Calculated properties

formula & symmetry & case & functional & result \\
\hline
Ca1 Ir1 Mg4 & Pmma & Co-on-Ir substitution (Co$_{Ir}$), 1 out of 4 & GGA-PBEsol & D(E) averaged from about 0.4 eV below to about 0.4 eV above E$_{F}$ 0.552 states/eV per atom \\
Hf2 S6 Sn1 & P$\bar{3}$1m & 2D form, 3 ML & HSE12s & calculated lowest direct bandgap 2.015 eV \\
Cr1 N6 Ta3 Ti4 & C2/m & - & PET-OMat-S (machine-learned potential) & atomic volume 11 Å3/atom \\
Ga2 Pd1 Pt1 Zr2 & P$\bar{6}$m2 & - & r²SCAN & D(E) averaged from about 0.2 eV below to about 0.2 eV above E$_{F}$ 0.575 states/eV per atom \\